DFT results

r²SCAN gives substitutional Y on the Be site (Y$_\text{Be}$) in wurtzite beryllium oxide an Y local moment for q = -2 (PAW sphere) of 0.52 μ_B.
r²SCAN predicts that substitutional Y on the Te site (Y$_\text{Te}$) in paratellurite (tellurium dioxide) (remark: this charge state isn't settled) has an Y local moment for q = +2 (PAW sphere) of -0.01 μ_B.